Calculated properties

crystal, symmetry, system, functional, result
wurtzite InN, P63mc, C on In's site, DFT-r2SCAN, carbon Bader net charge at a total defect charge of +1 1.23 e
zinc-blende CdS, F-43m, C interstitial defect (C_i), DFT-r2SCAN, carbon Bader net charge at a total defect charge of +4 -0.49 e; carbon Bader net charge at a total defect charge of +3 -0.43 e; carbon Bader net charge at a total defect charge of +1 -0.93 e; carbon Bader net charge at a total defect charge of 0 -0.76 e